Computed values

## pristine Cu(100), O atom (bonded to 2 O) of intact adsorbed O3, at a coverage of 0.99/nm²
PBEsol ΔSCF on r²SCAN+rVV10 geometries results
remark: not checked against measurements; at best metastable, as a reacted form is lower
core-level O 1s binding-energy shift (relative to O bonded to 2 O in gaseous O3, after adding the adsorbate-free surface's work function): -10.20 eV

## uncharged 180° domain wall in an NbOI2-type monolayer of NbOClBr (Cl and Br on alternate bridges, with the metals paired across Cl), started within a pair of chains, two walls per 4 cells
LDA results
remark: not checked against measurements; the wall may be at a saddle, and functionals differ widely
domain wall energy (negative if stripe domains are favored): 0.08 meV/Å
peak polar displacement between the walls normalised to that of the uniformly polarised layer: 0.86

## Si(100)-(2×1), with one Br on each dimer atom, C atom (in C2H6In; bonded to 3 H and In; one of 2 alike) of reacted InMe3 (split into C2H6BrIn (with Br from the slab, with no bond to the surface) and CH3 (on Si)), coverage 0.85 per nm²
r²SCAN on r²SCAN+rVV10 geometries results
remark: other products may be lower
net Bader charge of the carbon atom in the ground state: -0.39 e
final-state partial charge on C from Bader analysis, including the charge of the core hole: -1.20 e
increase in the adsorbate's Bader electron population with the core hole (an overestimate of the charge transfer): 0.19
spread of the C 1s initial-state shifts across like atoms (highest minus lowest): 0.05 eV

## h-boron nitride (space group P6₃/mmc, no. 194), complex of a boron antisite on the nitrogen site and an aluminum substitutional on boron, at the measured lattice, charge +3, spin 1/2, about Cs symmetry, nucleus: B with 3 N at 1.56 to 1.57 Å and 1 Al at 2.13 Å, part of the defect and with the most spin
HSE06 results
remark: in a test radical the isotropic part was over 25% off the all-electron value
isotropic hyperfine parameter a for ¹¹B: 143 MHz
dipolar hyperfine coupling T of ¹¹B (A∥ = a_iso + 2T): 33.9 MHz

## amorphous SiO2 with 4.1 OH per nm², band of the Hf-O stretch of OH bonded to Hf (the higher in wavenumber of 2 such; one mode per cell) at the reacting site after the step O-H* + O-Hf(OH)3* → (O)2Hf(OH)2* + H2O (earlier: HfCl4 binds at O-H and loses Cl as HCl, then H2O replaces the grafted group's Cl with OH, releasing HCl (three times)), 1.5 nm² cell
r²SCAN+rVV10 results
remark: one small patch, and a learned potential made the glass; the product may have lower forms
mean bond distance of the stretching bonds: 1.906 Å
bond-projected interatomic force constant in Cartesian coordinates: 27.2 eV/Å²

## amorphous Ga-Zn oxide (Ga:Zn = 5:1), O atom (bonded to 3 Ga; 3.79 Å from the defect) at interstitial H (charge +1; as a hydroxyl; nearest metals Ga at 2.4 Å, Ga at 2.4 Å, Ga at 2.6 Å, Zn at 2.7 Å and Zn at 3.1 Å)
LAK on r²SCAN geometries results
remark: such values missed their lab check; a learned potential made the glass
C_Q(¹⁷O): 4.03 MHz

## *SiFI₂ → *SiI₂ + *F on the Si/Ti-terminated Ti₅Si₃(0001) facet
harmonic transition-state theory on rev-vdW-DF2 results
remark: this method missed its lab check on barriers; the program warned about an electronic state; the saddle has no imaginary mode on a rigid slab; the barrier may be too low, as DFT didn't follow the whole path
log10(k1/s⁻¹), forward step, T = 200 °C: 5.8
log10(k1/s⁻¹), forward step, T = 300 °C: 7.0
log10(k1/s⁻¹), forward step, T = 400 °C: 7.9
log10 of the reverse rate coefficient in s⁻¹ per surface site at 300 °C, for unit coverages of the reacting species: -3.8

## a 3-atom W cluster on bare Si0.5Ge0.5(100), with buckled dimers (p(2×2)), lowest form found, including any reaction with the surface
GGA-PBEsol results
remark: the same calculation in r2SCAN+rVV10 missed its lab check; may include a change of the surface itself; an atom lies within the surface; it reacts with the surface, and a lower structure may well be missing
binding energy per atom relative to isolated adatoms (positive = bound): 1.32 eV
E/atom above the bulk metal: 1.41 eV
mean adsorption energy per atom relative to free atoms (positive = exothermic): 7.74 eV

## pristine Co(0001), C atom (bonded to 3 H, and to 2 Co of the surface) of intact adsorbed AlMe2Cl, at a coverage of 1.19/nm²
RPBE ΔSCF on r²SCAN+rVV10 geometries results
remark: its lab check passed, but had no case like this; partly dissociated, with a bond stretched by over 18%; at best metastable, as a reacted form is lower
C 1s BE (vs. EF, one-point calibration to experiment): 284.05 eV

## (2×1)-reconstructed Ge(100) surface with one OH/H pair on every dimer and all OH on the same side of the row, etch step (*Ge)2(*GeH)Ge(OH) + HF(g) → (*Ge)2(*GeH)GeF + H2O(g) (HF replacing OH), at the Ge whose 1.80 Å bond ruptures, initially bound to O at 1.80 Å and to Ge at 2.44, 2.45 and 2.52 Å, lateral cell area 1.28 nm²
rev-vdW-DF2//r²SCAN+rVV10 results
remark: r2SCAN+rVV10 missed its lab check on barriers
ΔE‡ relative to the adsorbed reactants: 0.49 eV
transition-state energy relative to the separated reactants: -0.31 eV
reverse activation barrier with respect to the adsorbed final state: 0.50 eV
overall reaction barrier, taken as the greatest climb from any state to a later one on the energy profile including desorption: 0.52 eV

## Ir(100) with an adlayer of N atoms, in-plane cell area 1.19 nm²
harmonic free energies on optB88-vdW//rev-vdW-DF2 results
remark: rough, and ignores reactions
equilibrium coverage at 200 °C and 10 Pa N₂: 0.0 per nm²
equilibrium coverage at 300 °C and 10 Pa N₂: 0.0 per nm²
equilibrium coverage at 400 °C and 10 Pa N₂: 0.0 per nm²

## the reaction Ru(hfac)2(CO)2* → Ru(CF3C(O)CC(CF3)O)(hfac)(CO)2* + H* on Ru(0001) precovered with 3.8 CO per nm², 1.59 nm² cell, hfac: hexafluoroacetylacetonate
rev-vdW-DF2 results
remark: this method missed its lab check on clean surfaces' barriers; the barrier may be too high, as the path starts above the reactants' lowest state; any barrier to entering the layer is left out
apparent activation barrier, referenced to the gas-phase reactant: -1.85 eV

## trinickel silicide (Ni₃Si) (space group Pm3̄m, no. 221), bound P–vacancy pair, with the vacancy on the Si site,, P coordinated by 12 Ni, vacancy formation energy included, P referenced to P2 gas and removed Si to elemental Si
r²SCAN+rVV10 on rescaled r²SCAN geometries results
remark: not checked against measurements
solution energy E_sol excluding zero-point energy: -0.48 eV
zero-point-corrected dissolution energy (zero-point term from r²SCAN): -0.47 eV

## supported Mn_5 cluster on bare RuAl(110), non-reacted adsorption configuration
RPBE results
remark: the same calculation in r2SCAN+rVV10 missed its lab check
energy difference between heaped or upright and flat-lying structures (former minus latter): 1.60 eV

## pristine Rh(111), Si atom (bonded to O and 3 C) of intact adsorbed SiMe3(OH), at a coverage of 1.01/nm²
RPBE ΔSCF on r²SCAN+rVV10 geometries results
remark: its lab check passed, but had no case like this; the hole is probably overscreened in this small cell
Si 2p3/2 BE (vs. EF, one-point calibration to experiment): 101.07 eV

## pristine Al(111), ordered monolayer of the thiol C12H23F3S (R-SH → RS* + ½ H2, R = 12,12,12-trifluorododecyl), 4.15 molecules per square nanometre, with 2 in the computational cell
rev-vdW-DF2 results
remark: not checked against measurements; a thicker slab binds a little more weakly
monolayer formation energy per molecule from the uncoated substrate and the vapor (negative values favorable): -2.18 eV
reaction energy per unit area relative to the uncoated surface and gas-phase molecules (negative = favorable): -9.1 eV/nm²